First-principles data

* vanadium–selenium neutral-atom pair in isolation, lowest-lying state found, measured from the free-atom dissociation limit: scalar-relativistic PBE0 (remark: not checked against measurements) pair interaction energy at an interatomic distance of 1.2 Å 44.44 eV, pair interaction energy at an interatomic distance of 1.3 Å 28.16 eV, pair interaction energy at an interatomic distance of 1.4 Å 16.81 eV, pair interaction energy at an interatomic distance of 1.5 Å 9.241 eV, pair interaction energy at an interatomic distance of 1.6 Å 4.174 eV, pair interaction energy at an interatomic distance of 1.8 Å -1.314 eV
* nickel monosilicide (NiSi) (Pnma, orthorhombic), Ag hopping between interstitial positions, b is the shortest and c the longest lattice vector: PBEsol on r2SCAN geometries (remark: not checked against measurements) migration energy along [010] 2.26 eV, migration energy in the (100) plane 2.50 eV, migration barrier in all three dimensions 2.50 eV, formation energy of the highest transition state for Ag migration, referenced to bulk Ag 4.94 eV
* oxygen vacancy in amorphous gallium–zinc oxide (Ga:Zn atomic ratio 1:2), averaged across samples: HSE06 (relaxed in HSE06) (remark: a learned potential made the glass; not checked against measurements; the RPA puts such levels lower in energy) E_CBM − ε(+2/0), each charge state in its own ground-state site 0.15 eV
* (100) HfF4 with one additional HfF4 unit, reaction Hf* + 4 F* + HBr(g) → HfF3Br(g) + HF(g) at the added Hf atom (originally bonded to 6 F), 1.52 nm^2 surface supercell: HSE06-D3(BJ)//r2SCAN+rVV10 (remark: r2SCAN+rVV10 missed its lab check on which materials etch) net reaction energy per atom removed 1.80 eV